DFT results

Within HSE06, a Si atom (bonded to 4 O at 1.58 to 1.62 Å; 3.8 Å from the defect's centre; 3.3 Å into the amorphous SiO2 from the other interface) at interstitial C (charge +2; 3.9 Å into the amorphous SiO2 from the interface) in a stack of SiO2 on 4H-SiC(11-20) (remark: one small model of the interface; includes a wider rearrangement of the stack; not converged with the cell's size) is found to have a q_IAO(Si) in the ground state of 1.86 e.